the tetragonal RuSn2(100) surface [I4/mcm] (d_slab = 12.7 Å) was studied in r²SCAN, where its surface energy per unit area equals 1.14 J m⁻². Within MACE-MPA-0 (machine-learned potential), the orthorhombic HfB(001) surface [Cmcm] (d_slab = 6.4 Å) is found to have a surface energy per unit area of 2.47 J m⁻². the monoclinic TiSiNbGe3(100) surface [C2] (d_slab = 6.4 Å) was studied in mBEEF (remark: doubtful: it includes the strain energy of another functional's geometry), where its surface energy per unit area equals 1.67 J m⁻². Within r²SCAN, the monoclinic Ag3Al(001) surface [C2/c] (d_slab = 11.7 Å) is found to have a surface energy per unit area of 0.89 J m⁻².